* TiVCoAl (space group F-43m): TASK (remark: doubtful) maximum spin magnetic moment on a single atom 2.658 Bohr magnetons
* SmTlS2 (space group R-3m): optB86b-vdW+U+SOC maximum spin magnetic moment on a single atom 4.931 Bohr magnetons, maximum on-site orbital magnetic moment (absolute value) 2.471 Bohr magnetons
* zircon dysprosium vanadate: HSE06 maximum spin magnetic moment on a single atom 4.912 Bohr magnetons; vs experiment: ordered moment 9 μB (for Dy, 1.85 K)
* AgCN4H4 (space group P-1), neutral H self-interstitial, periodic cell with 40 atoms: rVV10 (remark: doubtful: differences from other cells or methods may come from unequal k-meshes, smearings or other settings) maximum spin magnetic moment on a single atom 0.200 Bohr magnetons
* Sr2AlNbO6 (space group Fm-3m), Zn substituting for Al, 1 in 4: r²SCAN+D3(BJ) maximum spin magnetic moment on a single atom 0.178 Bohr magnetons
* Na4NiTeO6 (space group P-1): PBEsol maximum spin magnetic moment on a single atom 1.544 Bohr magnetons
* (001)-oriented GdRuO4 surface (space group P2_1/c), film 3.6 angstroms in thickness: PBEsol+SOC (remark: not the ground state) maximum spin magnetic moment on a single atom 6.730 Bohr magnetons, maximum on-site orbital magnetic moment (absolute value) 0.021 Bohr magnetons
* (111)-oriented HoTl3 surface (space group Pm-3m), film 5.4 angstroms in thickness: r²SCAN maximum spin magnetic moment on a single atom 3.382 Bohr magnetons
* potassium hexafluoroiridate(V), (11-20) surface slab, with a thickness of about 8 Å, orientation given in the ordered crystal's own axes: PBEsol maximum spin magnetic moment on a single atom 0.980 Bohr magnetons
* CuZn2P2O8 (space group P-1): PBEsol+SOC maximum spin magnetic moment on a single atom 0.607 Bohr magnetons, maximum on-site orbital magnetic moment (absolute value) 0.096 Bohr magnetons
* PbPoMnO6 (space group P312): TM maximum spin magnetic moment on a single atom 2.618 Bohr magnetons
* (100)-oriented SrCrMn2F8 surface (space group Cmmm), film 10.5 angstroms in thickness: HISS (remark: not the ground state) maximum spin magnetic moment on a single atom 4.496 Bohr magnetons
* M-yttrium tantalate (space group C2/c), O-site H (3-fold site), 1 out of 16: r²SCAN (remark: doubtful: differences from other cells or methods may come from unequal k-meshes, smearings or other settings) maximum spin magnetic moment on a single atom 0.347 Bohr magnetons
* (010)-oriented NaMn3O6 surface (space group C2/m), film 4.2 angstroms in thickness: r²SCAN maximum spin magnetic moment on a single atom 2.923 Bohr magnetons
* Cr2Ag2SbS6 (space group C2/m): PBEsol maximum spin magnetic moment on a single atom 2.501 Bohr magnetons
* Hf4Cr2CN5 (space group P-3m1), neutral N monovacancy (next to 6 Cr), periodic cell with 48 atoms: HSE06 maximum spin magnetic moment on a single atom 2.604 Bohr magnetons
* BaCrSn2F8 (space group P-1): r²SCAN+rVV10 maximum spin magnetic moment on a single atom 3.139 Bohr magnetons
* MnCu4In (space group P63mc), (10-10) surface, 12.7 Å film: r²SCAN (remark: doubtful: the result may have an error that comes from the set-up or the analysis) maximum spin magnetic moment on a single atom 4.357 Bohr magnetons
* Cs2MnF5 (space group P4/mmm): MS1 (remark: not the ground state) maximum spin magnetic moment on a single atom 3.703 Bohr magnetons
* V2Sn2S5Se3 (space group Cm), 2D sheet, 2L: HSE06+D3(BJ) (remark: doubtful: the cells may be in different spin or electronic states, so their differences needn't come from the stated change) maximum spin magnetic moment on a single atom 1.720 Bohr magnetons
* NbOBrI2 (space group C2), neutral O vacancy, 30-atom cell: HSE06+D3(BJ) (remark: doubtful: differences from other cells or methods may come from unequal k-meshes, smearings or other settings) maximum spin magnetic moment on a single atom 0.410 Bohr magnetons
* Gd2Bi2S3O3 (space group Cm): r²SCAN maximum spin magnetic moment on a single atom 6.750 Bohr magnetons
* MnBiS2Cl (space group Pnma): r²SCAN (remark: not the ground state) maximum spin magnetic moment on a single atom 4.513 Bohr magnetons
* LiFeC2O6 (space group R-3): r²SCAN (remark: not the ground state) maximum spin magnetic moment on a single atom 4.108 Bohr magnetons